[r2SCAN+rVV10] Ba2IrTaO6 (space group Fm-3m): lowest optic-mode frequency ω_opt,min = 126 cm⁻¹, highest phonon frequency at Γ with the non-analytical term correction = 819 cm⁻¹